DFT results

filled skutterudite Fe4LaSb12, Co_Fe defect, 25% Co by PBEsol -> a-axis length 9.043 Å, mean distance between the dopant and its 6 nearest neighbours 2.525 Å, change in cell volume per atom -0.344 %
AgAl3 in C2/m by PBE -> a-axis length 9.676 Å, cell parameter along the b axis 2.855 Å, c lattice constant 4.968 Å
BaSr2MgGe2O8 in P-3m1, F substituting for O (2-fold site), 1 in 16 by PBE -> a-axis length 5.687 Å, c lattice constant 7.321 Å, mean dopant–nearest-neighbour distance 2.217 Å, change in cell volume per atom 1.912 %
ilmenite-type LiTaO3 in R-3, W substituting for Ta, 12.5% W by PBE -> a-axis length 5.253 Å, c lattice constant 14.44 Å, mean distance between the dopant and its 6 nearest neighbours 2.001 Å, change in cell volume per atom -0.426 %
C2NbTi in P4/mmm by PBEsol -> a-axis length 3.102 Å, c lattice constant 4.364 Å
Al4Ba in I4/mmm, Zn_Al defect (5-fold site), 1 in 20 by r²SCAN -> a-axis length 4.530 Å, c lattice constant 11.38 Å, mean distance between the dopant and its 5 nearest neighbours 2.650 Å, change in cell volume per atom -0.832 %
CoB in Pnma, Fe substituting for Co, 6.25% Fe by PBEsol -> a-axis length 5.083 Å, cell parameter along the b axis 3.050 Å, c lattice constant 3.883 Å, mean distance between the dopant and its 7 nearest neighbours 2.081 Å, change in cell volume per atom 0.116 %
HfO4Si in P-6m2 by PBEsol -> a-axis length 5.815 Å, c lattice constant 9.423 Å